Simulation summary

W$_{\mathrm{i}}^{×}$ in monoclinic ditungsten trinitride (W$_{2}$N$_{3}$) (Cm) (30-site supercell) was studied in r²SCAN+SOC (remark: doubtful: the average over energy may be far from the value at the Fermi level itself, and can even change the other way), where its N(E) within ~0.4 eV of E$_{F}$ equals 0.195 states/eV per atom. Ba$_{\mathrm{La}}^{×}$ in rhombohedral BaLaNO (R3m) (vs. pure elements, 28 atoms/cell) was studied in r²SCAN+D4, where its E$_{f}$ equals 3.02 eV. A neutral Rh vacancy (site 1 of 3) in Sr2IrRh4Sb3 (P-4m2) (30-atom cell) was studied in PBEsol, where its N(E) within ~0.4 eV of E$_{F}$ equals 0.715 states/eV per atom. Within HSE06, Vac$_{\mathrm{N}}^{×}$ (site 4 of 6) in trigonal scandium gallium aluminum nitride (ScGa$_{4}$AlN$_{6}$) (P3m1) (36-site supercell) is found to have an avg. 1NN radial relaxation around the defect (+ outward, − inward) of -0.099 Å and a maximum host-atom displacement of 0.151 Å. Within HSE06, the (110) surface of tetragonal Sr$_{3}$Ca$_{4}$Zn intermetallic (P4/mmm) (11.0-Å-thick slab) is found to have an electron work function of 2.68 eV. The (110) surface of tetragonal Ag$_{5}$Al$_{2}$ intermetallic (I4/mmm) (8.7-Å-thick slab) was studied in HSEsol (remark: doubtful: it includes the strain energy of another functional's geometry), where its surface energy equals 1.07 J/m2. Within r2SCAN, triclinic CuAgHPS$_{4}$ (P1) is found to have a volume per atom of 18.4 Å³/atom. Within RS-DDH, trigonal Mg$_{3}$Cd$_{3}$S$_{4}$Te$_{2}$ (P3m1) is found to have a calculated max. energy gap near E$_{F}$ of 1.198 eV and a calculated HOMO-LUMO gap of 1.198 eV. Within HSE06, Zr substituting for Hf in Ca2HfO4 (Pbam) (1 in 4) is found to have a calculated max. energy gap near E$_{F}$ of 5.456 eV and a calculated HOMO-LUMO gap of 5.456 eV. The (11-20) surface of Sc4Pd2AuIn (R-3m) (4.7 Å film) was studied in r2SCAN, where its average distance from each atom to its closest neighbor equals 2.682 Å, its z$_{max}$ − z$_{min}$ of the slab's atomic positions equals 2.889 Å and its shortest interatomic distance d$_{min}$ equals 2.589 Å. Vac$_{\mathrm{S}}^{×}$ in tetragonal MgZn$_{2}$SSe$_{2}$ (I$\bar{4}$m2) (vs. pure elements, 54 atoms/cell) was studied in PBEsol, where its E$_{f}$ equals 3.82 eV. Ge$_{\mathrm{Mo}}$ in 3R-molybdenum disulfide (1/16 substitution) was studied in LDA (remark: doubtful: it includes the strain energy of another functional's geometry), where its substitution energy equals 5.28 eV. Within HSE06, a vanadium atom occupying a Hf lattice site in orthorhombic barium hafnium sulfide (BaHfS$_{3}$) (Cmmm) (1/6 substitution) (remark: doubtful: it includes the strain energy of another functional's geometry) is found to have a substitution energy of 2.72 eV. BaPbVO4 (Cmcm) was studied in optPBE-vdW (remark: doubtful: it includes the strain energy of another functional's geometry), where its enthalpy of formation equals -2.38 eV atom⁻¹. Within sX-LDA, monoclinic Sb$_{4}$Te$_{3}$ (C2/m) is found to have a calculated HOMO-LUMO gap of 0.000 eV. Within r2SCAN, Fe$_{\mathrm{Mn}}$ in cubic TiMnCoSn intermetallic (F$\bar{4}$3m) (1/8 substitution) (remark: doubtful: the cells may be in different spin or electronic states, so their differences needn't come from the stated change) is found to have a ⟨d$_{NN}$⟩ (dopant site, 8-fold coordination) of 2.632 Å.